formula, symmetry, system, functional, result
Ag7Al, "P4/mmm, tetragonal", "neutral V_Al center, supercell size: 32 atoms", PBEsol, average DOS within approximately ±0.4 eV of the Fermi level 0.291 states/eV per atom
CaScNi2Al4, Amm2, "Na substituting for Ca, 1 in 4", HSE12, average DOS within approximately ±0.4 eV of the Fermi level 0.328 states/eV per atom
Nb3V5Pd, Imm2, -, BEEF-vdW, "average DOS within approximately ±0.4 eV of the Fermi level 1.173 states/eV per atom; energy of mixing ΔE_mix (reference states: Nb8Pd and V8Pd, both in space group I4/mmm) 47.97 meV atom⁻¹"
ordered TaW0.5Mo0.5, "F-43m, cubic", "Nb_Mo center, site fraction 1/8", PBEsol, average DOS within approximately ±0.4 eV of the Fermi level 0.749 states/eV per atom
PdAu6, P4/mmm, "neutral Pd interstitial, 28-atom cell", PBEsol, average DOS within approximately ±0.4 eV of the Fermi level 0.321 states/eV per atom
Ge5Si8Sn, "R3m, rhombohedral", -, vdW-DF2, average DOS within approximately ±0.4 eV of the Fermi level 0.094 states/eV per atom
HfTa5N6, P-3m1, -, r2SCAN+SOC, average DOS within approximately ±0.4 eV of the Fermi level 0.295 states/eV per atom
In3Mg3NiRh2, "P-62m, hexagonal", -, r2SCAN, average DOS within approximately ±0.4 eV of the Fermi level 0.432 states/eV per atom